Formula; Space group; System; Theory; Remark; Result
InGaZnO4 (amorphous); -; O atom (neighbours Ga at 1.81 Å (which has 4 O), Zn at 1.93 Å (4 O), Zn at 2.00 Å (4 O)), defect-free, quenched sample 7, 1 eV broadening, energy scale calibrated to ZnO's measured peak; r2SCAN with half a core hole; "such values missed their lab check; a learned potential made the glass"; "onset energy of the oxygen K-edge NEXAFS spectrum at the 0.25 Mb level 532.33 eV; O K-edge XAS centroid (528–548 eV) 538.93 eV; energy of the 1st of 2 peaks in the oxygen K-edge X-ray absorption spectrum 536.0 eV; O K-edge NEXAFS peak energy (2nd peak out of 2) 544.9 eV"
removal of OAc from gaseous Ni(OAc)2 to leave Ni(OAc); -; -; ωB97M-V//ωB97X-D3(BJ); "not checked against measurements; a ground state's spin is unsure"; BDE(0 K) 4.21 eV
ZnO (P63mc) with Mg on 2.78% of the Zn sites (1.2×10²¹ cm⁻³); -; periodic array of neutral dopants, at the undoped r2SCAN lattice, no spin-orbit coupling; LAK on r2SCAN geometries; not checked against measurements; impurity potential seen by electrons 1.05 eV from E_C at a crystal momentum transfer of 0.60 Å⁻¹ (rms matrix element × V_cell) 23 eV Å³
reaction Rh(acac)(cod)* → Rh(cod)* + acac* on Rh(111) precovered with 3.8 NH per nm²; -; 1.57 nm² cell, acac: acetylacetonate, cod: 1,5-cyclooctadiene; rev-vdW-DF2; "this method missed its lab check on clean surfaces' barriers; DFT didn't follow the whole path; the clean surface's value is doubtful"; transition-state destabilization relative to the clean surface, both energies referenced to the gas (positive = less stable) 0.76 eV
HfO2 in the polar orthorhombic Pca2_1 phase; -; (001) film at -2% biaxial strain, uniform polarization reversal with the polar and spacer layers swapping roles; HSE06 on r2SCAN+rVV10 geometries; not checked against measurements; polarization reversal barrier 81.9 meV per formula unit
B-tantalum(V) oxide; C2/c; Fe_{i}; DD-RSH-CAM; "a lower state may be missing; less sure for a partly filled d or f shell; this method missed its lab check"; "(3+/2+) defect level above the top of the valence band 3.67 eV; (3+/2+) defect level below the bottom of the conduction band 1.99 eV"
a-InGaZnO (In:Ga:Zn = 3:1:2); -; Zn atom (bonded to 6 O at 1.98 to 2.34 Å), defect-free, quenched sample 5; r²SCAN; "such values missed their lab check; a learned potential made the glass"; "C_Q (e²qQ/h) of ⁶⁷Zn 14.7 MHz; asymmetry parameter η of the electric field gradient tensor 0.79"
PH3 adsorbate on Ni-terminated δ-Ni2Si(100) (lattice axes b < a < c); -; -; rev-vdW-DF2; -; "change in zero-point energy upon adsorption 0.09 eV; adsorbate net charge from Bader charge analysis 0.15 e; ΔWF on adsorption, 1.05 nm² per adsorbate -0.60 eV; harmonic ν_max of the adsorbate 2335 cm-1"
clean (010) face of orthorhombic NiSi (Pnma, shortest axis b); -; "surface Si atom (bonded to 4 Ni and Si, and to B of the adsorbate; 0.1 Å above the adsorbate-free surface's top heavy atom) beside reacted B2H6 (split into B2H5 (on Ni and Si) and H (on Si)), coverage 0.89 per nm²"; RPBE ΔSCF on r2SCAN+rVV10 geometries; "its lab check passed, but had no case like this; the thin slab distorts; the surface is metastable, as it has a lower form; other products may be lower"; "silicon 2p3/2 electron binding energy below the Fermi level after calibration against a single experimental peak 99.21 eV; Si 2p3/2 BE shift from the substrate signal -0.46 eV"
CH3N(CH2)CH3(a) → CH3N(CH)CH3(a) + H(a) on the Ru(0001) facet; -; -; harmonic transition-state theory on optB88-vdW//rev-vdW-DF2; the same calculation in rev-vdW-DF2 missed its lab check on barriers; "lg(k_fwd/s⁻¹) at 200 °C 10.0; lg(k_fwd/s⁻¹) at 300 °C 10.6; lg(k_fwd/s⁻¹) at 400 °C 11.0; log10 of the backward rate constant in site⁻¹ s⁻¹ at 300 °C and unit coverages 7.7"
Al2O3/cation-terminated In0.5Ga0.5As(001); -; "O atom (bonded to 2 Al at 1.72 to 1.74 Å with an angle of 149°; 1.6 Å from the defect's centre; 5.1 Å into the amorphous Al2O3 from the interface) at an O vacancy (charge +2; 4.5 Å into the amorphous Al2O3 from the interface) in a stack"; r2SCAN ΔSCF on HSE06 geometries; "atoms' shifts narrowly missed their lab check; one small model of the interface; the alloy is an ordered stand-in"; O 1s BE shift vs. the same atom without the defect 0.69 eV
isolated neutral Rh–Xe atom pair; -; lowest electronic state found, relative to the separate atoms; scalar-relativistic MP2; not checked against measurements; "two-body interaction energy at 0.8 Å separation 676.2 eV; two-body interaction energy at 0.9 Å separation 430.5 eV; two-body interaction energy at 1 Å separation 276.2 eV; two-body interaction energy at 1.1 Å separation 176.3 eV; two-body interaction energy at 1.2 Å separation 113.0 eV; two-body interaction energy at 1.3 Å separation 72.91 eV"
(21-34) twin boundary in Mg-type Os; -; -; PBEsol; the same calculation in r2SCAN missed its lab check; grain-boundary energy, γ_GB 2.667 J/m2
diamond-cubic germanium; -; Rh_{Ge}, net spin 1 μB at charge 0 and 0 μB at charge -1; HISS + one-dimensional multiphonon theory with HSE06 coupling; "from an extrapolated curve; other routes probably dominate; such values missed their lab check badly, and real capture can be far faster"; hole-capture cross section of the -1 charge state at 300 K, direct multiphonon process 2.4e-16 cm²
hafnium disilicide; Cmcm; 0.2 at.% excess Hf; PBEsol + transition-state theory with r2SCAN vibrations; "the same calculation in r2SCAN missed its lab check on diffusion in compounds; a lower path may exist"; "activation energy for net-transport (non-tracer) diffusion of Si along the c axis at 300 °C 0.35 eV; base-10 logarithm of the net-transport diffusion coefficient of silicon along [001], as distinct from its tracer value, in cm²/s at 100 °C -9.5; base-10 logarithm of the net-transport diffusion coefficient of silicon along [001], as distinct from its tracer value, in cm²/s at 300 °C -7.9; base-10 logarithm of the net-transport diffusion coefficient of silicon along [001], as distinct from its tracer value, in cm²/s at 400 °C -7.4"
regular O atom near the a-HfO2/a-In2O3 interface; -; 1.3 Å into the amorphous In2O3 from interface 1, total charge +1, reaction: O-H → H on another O, sought towards the channel's middle; r²SCAN; "one path at one site in one model; not checked against measurements"; "E_a,fwd 0.09 eV; activation energy of the reverse reaction 0.57 eV; energy difference between final and initial states, E_f − E_i -0.49 eV"
a-Al2O3 (7.2 OH/nm²); -; "reaction O-H* + MoO2Cl2 → O-MoO2Cl* + HCl at a full inhibitor layer of pyridine (bound by pyridine → pyridine*; 0.9 per nm²), 1.11 nm² cell, gas at 10 Pa"; transition-state theory on rev-vdW-DF2//r2SCAN+rVV10; "not checked against measurements; one patch of a glass that a learned potential made; the slab has a lower form; with estimated vibrations"; "lg(r_net / s⁻¹) per site, competing pathways excluded, T = 250 °C 4.2; lg(r_net / s⁻¹) per site, competing pathways excluded, T = 400 °C 4.0; lg(r_net / s⁻¹) per site, competing pathways excluded, T = 550 °C 3.6"
non-crystalline In-Zn oxide of metal composition In:Zn = 1:3; -; "O atom (bonded to 4 Zn; 2.60 Å from the defect) at an O vacancy holding one H (charge -1; as H on metal; the missing O was bonded to 1 In and 3 Zn; nearest metals Zn at 1.9 Å, Zn at 2.0 Å, Zn at 2.1 Å, In at 2.1 Å and Zn at 3.0 Å)"; r²SCAN; "not checked against measurements; a learned potential made the glass; it may ionize in a larger cell; metals trap two of the electrons, and in HSE06 such forms are almost never as stable as charge +1; without the cell's charged background, about 0.2 eV higher per unit of positive charge; with the core hole its sign may differ"; "O 1s binding energy shift without final-state effects, relative to the O average in the defect-free film -0.17 eV; O 1s binding energy shift without final-state effects, relative to the same atom in the absence of the defect -0.35 eV"
polar o-ZrO2 co-doped on the cation sublattice with Al (6.25%) and Ta (6.25%); -; stress-free, one quasi-random Zr28Al2Ta2O64 cell; LDA; not checked against measurements; "lattice parameter a 5.208 Å; b-axis length 4.977 Å; cell length c 5.005 Å"
the intermediate in the aqueous cleavage of the Si-Si bond of SiH2(OH)-SiH2CH3 (a cluster model of carbon-doped silicon) by HF2⁻; -; "3 further explicit waters, etchant at 1 mol/L, associative path; at this point: adduct"; B3LYP-D4/C-PCM; -; "Si–Si(leaving group) distance 2.352 Å; length of the new Si-F bond 1.860 Å; angle of the new bond relative to the bond to the leaving group 91 degrees"
ordered Hf0.5Zr0.5O2; Pc; Ti_{Hf}, polar orthorhombic phase, Hf and Zr in alternate (001) planes, charge +2, spin 1, about C1 symmetry, nucleus: Ti with 7 O at 1.90 to 2.21 Å, part of the defect, 2.21 Å from the atom with the most spin; HSE06; a lower, rearranged state exists; "Voronoi atomic spin population ρ -0.060 electrons; N_s↑ − N_s↓ in the atom's PAW sphere -0.003 electrons; p-projected spin magnetization within the atom's PAW sphere -0.005 electrons; atomic d spin population ρ_d (PAW sphere) -0.057 electrons"
surface reaction CH3CHCH2_ads → CH3CCH2_ads + H_ads on RhAl(110), Al/Rh termination; -; -; rev-vdW-DF2; -; "d(C–H) at the transition state for the bond being cleaved 1.70 Å; absolute value of the transition-state imaginary frequency, frozen slab 722 cm-1; Bader charge on the adsorbate in the transition state (net) -0.40 e; ZPE correction to the forward barrier -0.17 eV"
gaseous PO; -; name: phosphorus monoxide; ωB97X-D3(BJ); -; "zero-point vibrational energy 0.081 eV; harmonic vibrational frequency 1309 cm-1"
TiN(111), with a full layer of O in the places of the next N, after adsorbing 9.7 F per nm²; -; 0.93 nm² cell; r2SCAN+rVV10; "a rebuilt layer, which a real surface needn't reach; from a provisional projection"; "mean ICOHP per F–Ti bond, added F with 2 Ti neighbours -3.23 eV; mean fluorine–titanium bond order (ICOBI) for added fluorine bound to 2 Ti 0.40"
gas-phase dissociative ionization e⁻ + Ti(vinyl)(OMe)3 → Ti(vinyl)(OMe)2 + OCH3⁺ (rearranged) + 2 e⁻; -; -; ωB97M-V//ωB97X-D3(BJ); not checked against measurements; 0 K thermochemical threshold energy 11.28 eV
O interstitial in amorphous Ga2O3; -; at a site where it rests at charge 0 as a peroxide ion, with O bonded to Ga at 1.95 Å, Ga at 2.10 Å, and O bonded to Ga at 1.93 Å, Ga at 2.01 Å; DD-PBE0; "a learned potential made the glass; not checked against measurements, and a related check on crystals missed; a single hole may be bound too weakly; one site in one model"; effective electron–electron correlation energy U -0.07 eV
complexation of [WO2(OH)2(H2O)2] by Cl⁻ in water that consumes H⁺ and yields [WO2Cl(OH)(H2O)2] plus H2O; -; -; ωB97M-V/SMD//B3LYP-D4 with 12 explicit outer waters; not checked against measurements, and ωB97M-V/SMD's mean absolute error on binding constants is 1.8 log units; "log_10 K (25 °C) -2.5; standard reaction free energy ΔG° at 25 °C 14.1 kJ/mol"
monoclinic (P21/c) Hf0.5Zr0.5O2 with Ce on 9.38% of the cation sites; -; stress-free, one quasi-random Zr15Hf14Ce3O64 cell; PBEsol; -; "mean static k value at fixed strain 20.8; lowest principal static κ at fixed strain 17.5; ε_2^S (static, ε_1^S ≤ ε_2^S ≤ ε_3^S, principal values) 21.3; largest principal static ε_r at constant strain 23.5"
Te-doped Σ9 (221)[1-10] symmetric tilt grain boundary of fcc Ag; -; one solute atom per 0.76 nm²; RPBE; the same calculation in r2SCAN missed its lab check; segregation energy at the preferred site with respect to the substitutional position in bulk Ag (negative = exothermic) -0.27 eV
amorphous In-Ga-Zn oxide (In:Ga:Zn = 1:3:6); -; "Zn atom (neighbours O at 1.94, 1.96, 1.97 and 2.13 Å; nearest metal Ga at 2.79 Å; 2.54 Å from the defect) at interstitial H (charge +1; as a hydroxyl; nearest metals Zn at 2.5 Å, Zn at 2.5 Å, Zn at 2.5 Å, In at 2.6 Å and Zn at 3.1 Å)"; LAK ΔSCF on r2SCAN geometries; "not checked against measurements; a learned potential made the glass; without the cell's charged background, about 0.2 eV higher per unit of positive charge"; Zn 2p core-level shift (CLS) from the mean Zn binding energy in the pristine film 0.12 eV
clean Si(001)-(2×1); -; "reaction PH3(g) → PH2* + H* (dissociative adsorption; PH2 goes to the Si atom and H to the C atom) at the two atoms of one dimer (bare Si and bare C), 2.36 nm² cell"; r2SCAN+rVV10; "this method missed its lab check on barriers; the adsorbed state is at another site"; activation energy from the adsorbed state 1.01 eV
H-covered Si(001)-2×1, with one Ge atom just under the site; -; "reaction PH3(g) + H* → PH2* + H2(g) (exchange with a surface group; the two bonds swap partners) at a surface Si atom, 2.36 nm² cell"; transition-state theory on RPBE//r2SCAN+rVV10; not checked against measurements; "log10 r (r in s⁻¹ per free site), from the gas phase at 1 Torr and 400 °C -14.2; log10 r (r in s⁻¹ per free site), from the gas phase at 1 Torr and 600 °C -10.2; log10 r (r in s⁻¹ per free site), from the gas phase at 1 Torr and 800 °C -7.6; log10 r (r in s⁻¹ per free site), from the gas phase at 1 Torr and 1000 °C -5.9"